{"compound": "freestanding ZrO₂ membrane with (111) faces and 4 cation layers, derived from the polar oIII polymorph (Pca2_1)", "system": "polar axis: c, adsorbates: none", "method": "HSE06 on r2SCAN+rVV10 geometries", "remark": "not checked against measurements", "energy of the crystal that it was cut from relative to the bulk monoclinic (P21/c) phase [meV per cation]": 62.7, "vacuum level at the polarization's positive face minus that at its negative face [eV]": -1.17}
{"compound": "a free-standing (001) film of 6 cation layers cut from polar orthorhombic (Pca21) HfO2", "system": "polar axis c, with 2 × (O replaced by NH) on each face per 26 Å² cell, faces named by its polarization as cut", "method": "PBEsol on r2SCAN+rVV10 geometries", "remark": "not checked against measurements", "energy of the crystal that it was cut from relative to the bulk monoclinic (P21/c) phase [meV per cation]": 60.0}